Calculated properties

r2SCAN+rVV10 run on (0001)-oriented β-Si3N4 with 6.0 NH2 and 6.0 NH surface species per nm², band of the bend of NH bonded to two Si (2 modes per cell) at the reacting site before the step Ru(dmbd)(CO)3 → Ru(dmbd)(CO)2* + CO (dmbd = 2,3-dimethylbutadiene), cell area 1.5 nm² (remark: such values missed their lab check in r2SCAN+rVV10) finished: ν̃_harm of the band's lowest-wavenumber component = 1210 cm⁻¹, harmonic vibrational frequency of the band's highest mode = 1227 cm⁻¹, harmonic vibrational frequency for an electric field normal to the surface = 1226 cm⁻¹, harmonic IR band position for light polarized parallel to the surface = 1215 cm⁻¹
r2SCAN+rVV10 run on hydroxylated (101) face of α-cristobalite SiO2 with 4.9 OH nm⁻² present as single silanols, band of the skeletal bend at C bonded to three C and Hf (3 modes per cell) at the reacting site after the step O-H* + Hf(MeCp)2Me(OMe) → O-Hf(MeCp)2(OMe)* + CH4, cell area 1.6 nm² (remark: such values missed their lab check in r2SCAN+rVV10; the product may have lower forms) finished: ν̃_harm of the band's lowest-wavenumber component = 630 cm⁻¹, harmonic vibrational frequency of the band's highest mode = 644 cm⁻¹